compound & space group & system & theory & remark & result \\
\hline
RbInP & C2/m & point defect $\mathrm{V_{P}}^{0}$, supercell size: 36 atoms & r2SCAN & - & computed widest DOS gap near the Fermi level E$_F$ 0.493 eV; computed electronic gap between occupied and empty levels 0.000 eV \\
Fe2BiSbO8 & Immm & - & r2SCAN+rVV10 & not the ground state & average volume per atom 11 Å^3/atom \\
PdCs2I2Cl4 & I4/mmm & potassium substitutional on cesium, 1 in 8 & DSH & - & computed widest DOS gap near the Fermi level E$_F$ 1.828 eV; computed electronic gap between occupied and empty levels 1.828 eV \\
α-Pt$_2$Si & - & point defect $\mathrm{Sb_{Pt}}$, dopant: Sb, 12.5% & r2SCAN+SOC & - & mean density of states in a window of roughly ±0.4 eV centred on E$_F$ 0.384 states/eV per atom \\
Y5Ru4Ga & P4/mmm & neutral Y vacancy (14-fold site), 40-atom cell & PBEsol & doubtful: a label or description may not fit the structure that was computed & mean density of states in a window of roughly ±0.4 eV centred on E$_F$ 0.754 states/eV per atom \\
Au3Sb2 & R-3m & Ga substituting for Sb, 1 in 14 & r2SCAN+SOC & doubtful: it includes the strain energy of another functional's geometry & energy of substitution -0.1 eV \\
InGeTe$_3$ & P-31m & point defect $\mathrm{Bi_{Te}}$, dopant: Bi, 16.7% & BEEF-vdW & - & computed electronic gap between occupied and empty levels 0.000 eV \\
BaWN3 & C2/m & (010) surface, 7.7 Å film & PBEsol & - & computed smallest direct gap 0.978 eV \\
TaPt2SeS4Te & Cm & - & HSE06+D3(BJ) & - & computed energy gap 0.0 eV \\
Ti$_4$Nb$_4$Zn(100) surface & I4/mmm & film thickness 18.7 Å & BEEF-vdW & - & WF 3.7 eV \\
ScZr$_5$Ru$_4$ & P4/mmm & - & r2SCAN & - & mean density of states in a window of roughly ±0.2 eV centred on E$_F$ 0.775 states/eV per atom \\
V2IrC & R3m & - & r2SCAN & - & cell length a 2.840 angstrom; cell length c 19.56 angstrom; density 11.16 g/cm3; mean nearest-neighbour distance 2.160 angstrom; minimum interatomic distance 1.994 angstrom \\
ordered Hf$_{0.5}$Zr$_{0.5}$TiAs & Cmcm & - & PET-OMAD-S (machine-learned potential) & - & formation energy from the elements -1.0 eV atom⁻¹ \\
Na$_4$TiO$_4$ & P-1 & point defect $\mathrm{V_{Na}}^{0}$ (site 2 of 4), supercell size: 36 atoms & PBEsol & - & total spin magnetic moment of the cell 1 Bohr magnetons; largest local spin magnetic moment μ$_{spin}$ 0.202 Bohr magnetons \\
MgZn5S5Se & R3m & neutral Zn interstitial, 36-atom cell & PBEsol & doubtful: it relaxed to a cell whose proportions differ from the given one's by over 8% & computed widest DOS gap near the Fermi level E$_F$ 1.062 eV; computed electronic gap between occupied and empty levels 1.062 eV \\
In2Ga2P3As & Pm & neutral Ga-on-P antisite (site 3 of 6), 32-atom cell & HISS & doubtful & total spin magnetic moment of the cell 0.500 Bohr magnetons; largest local spin magnetic moment μ$_{spin}$ 0.082 Bohr magnetons \\
Sr2Ca6Ir & Fm-3m & Cu substituting for Ir, 1 in 4 & HSE06 & doubtful & energy of substitution 1.2 eV \\
ordered Mg$_{0.5}$Cd$_{0.5}$S & - & slab model of the (010) surface, ~13 Å thick, outermost Mg replaced by Sn & r2SCAN & - & EA 3.2 eV \\
Cu$_5$Si(10-10) surface & P-62m & film thickness 11.4 Å & r2SCAN & - & mean density of states in a window of roughly ±0.2 eV centred on E$_F$ 0.362 states/eV per atom \\
CrWN2 & Cm & Co substituting for Cr, 1 in 8 & PBEsol & - & cell length a 4.925 angstrom; unit-cell parameter b 2.870 angstrom; cell length c 5.503 angstrom; average distance from the dopant site to its 6 nearest neighbors 2.128 angstrom; change in average atomic volume 0.072 % \\
cesium silver niobium selenide Cs2AgNbSe4 & Fddd & titanium substitutional on niobium, 1 in 4 & LDA & doubtful: it includes the strain energy of another functional's geometry & energy of substitution 0.0 eV \\
Pb$_6$Se$_5$Te & Pmmm & point defect $\mathrm{V_{Pb}}^{0}$ (site 4 of 4), supercell size: 24 atoms & r2SCAN & - & mean outward NN displacement Δr around the defect 0.068 angstrom; maximum change in position of a host atom 0.124 angstrom \\
CdI2-type PdTe$_2$ & - & point defect $\mathrm{Al_{Pd}}$, 1/9 substitution & r2SCAN & - & mean density of states in a window of roughly ±0.4 eV centred on E$_F$ 0.436 states/eV per atom \\
Ni & Fm-3m & Sb substituting for Ni, 1 in 27 & HSE06 & doubtful: the cells may be in different spin or electronic states, so their differences needn't come from the stated change & mean density of states in a window of roughly ±0.4 eV centred on E$_F$ 0.317 states/eV per atom; electron spin polarization in an energy window around E$_F$ -18.82 %; total spin magnetic moment of the cell 23.25 Bohr magnetons; largest local spin magnetic moment μ$_{spin}$ 1.113 Bohr magnetons \\